DFT results

clean Mo(110), band of the rock of CH3 bonded to Pt (the lower in wavenumber of 2 such; one mode per cell) at the reacting site after the step Pt(MeCp)Me3 → Pt(MeCp)Me2* + Me*, lateral cell size 1.1 nm² | rev-vdW-DF2 (remark: such values missed their lab check in r2SCAN+rVV10; other bonds also changed, which the equation doesn't show; the product may have lower forms) | harm. freq.: 683 cm-1
β-Si3N4(0001) with 6.0 NH2 and 6.0 NH per nm², band of the rock of NH2 bonded to Si (3 modes per cell) at the reacting site before the step N-H* + RuCp2 → N-Ru(C5H5)* + CpH, 1.5 nm² cell | HSE06-D3(BJ) (remark: such values missed their lab check in r2SCAN+rVV10) | harmonic band position averaged over modes with intensities as weights: 887 cm-1
hydroxylated alpha-Al$_2$O$_3$ (0001) carrying 15.3 × 10¹⁴ bridging OH/cm², band of the bend of OH bonded to two Al and Ti (mixed with the bend of OH bonded to two Al; the highest in wavenumber of 4 such; one mode per cell) at the reacting site after the step O-SiMe3* + TiCl4 → O-TiCl3* + SiMe3Cl (earlier: SiMe3(NMe2) binds at O-H and loses NMe2 as HNMe2), lateral cell size 1.4 nm² | rev-vdW-DF2 (remark: such values missed their lab check in r2SCAN+rVV10; the product may have lower forms) | harm. freq.: 1130 cm-1
hydroxylated α-cristobalite SiO$_2$(101) (single silanols, 4.9 OH/nm²), band of the twist of CH2 bonded to two C (mixed with the wag of CH2 bonded to two C; the higher in wavenumber of 2 such; one mode per cell) at the reacting site after the step Ru(chd)(CO)3 → Ru(chd)(CO)2* + CO (chd = 1,3-cyclohexadiene), lateral cell size 1.6 nm² | GGA-PBEsol (remark: such values missed their lab check in r2SCAN+rVV10; the product may have lower forms) | harm. freq.: 1207 cm-1
wurtzite AlN, B–Y defect pair (B$_{\mathrm{Al}}$–Y$_{\mathrm{Al}}$), charge -1, Cs symmetry, local vibrational mode: the highest of 3, mainly a stretch of N-B | HSE06 at r2SCAN's lattice | harm. freq.: 986 cm-1
bare Ge(100), with buckled dimers (p(2×2)), band of the symmetric C-H stretch of CH3 bonded to N (5 modes per cell) at the reacting site after the step Hf(NMe2)4 → Hf(NMe2)3* + NMe2*, 1.3 nm² cell | rev-vdW-DF2 (remark: the product may have lower forms) | harmonic band position averaged over modes with intensities as weights: 2870 cm-1
amorphous InGaZnO4 with 6.9 OH per nm², band of the O-C stretch of CH bonded to two C and O (mixed with the C-C stretch of CH3 bonded to C; one mode per cell) at the reacting site before the step O-AlMe(OiPr)* + H2O → O-Al(OH)(OiPr)* + CH4 (earlier: AlMe2(OiPr) monomer binds at O-H and loses Me as CH4), 1.2 nm² cell | GGA-PBEsol (remark: such values missed their lab check in r2SCAN+rVV10; one small patch, and a learned potential made the glass) | harm. freq.: 944 cm-1
m-HfO$_2$(001), aminated, with bridging NH$_2$ and bridging OH densities of 3.8 and 3.8 per nm² respectively, band of the antisymmetric N-H stretch of NH2 bonded to two Hf (one mode per cell) at the reacting site before the step N-H* + SiMe3(NMe2) → N-SiMe3* + HNMe2, lateral cell size 1.1 nm² | rev-vdW-DF2 (remark: such values missed their lab check in r2SCAN+rVV10) | harm. freq.: 3456 cm-1